{"compound": "amorphous InGaZnO4 cooled from the melt at 3 K/ps", "system": "O atom (bonded to 1 Ga and 2 Zn; 2.90 Å from the defect) at interstitial H (charge +1; as a hydroxyl; nearest metals Zn at 2.4 Å, In at 2.7 Å, Zn at 2.9 Å, Ga at 3.0 Å and Zn at 3.0 Å)", "method": "r²SCAN", "remark": "not checked against measurements; a learned potential made the glass; includes a lasting rearrangement of the glass; without the cell's charged background, about 0.2 eV higher per unit of positive charge; with the core hole its sign may differ", "initial-state O 1s binding-energy shift (relative to its element's mean in the defect-free film) [eV]": -0.42, "initial-state O 1s binding-energy shift (relative to the same atom without the defect) [eV]": 0.01}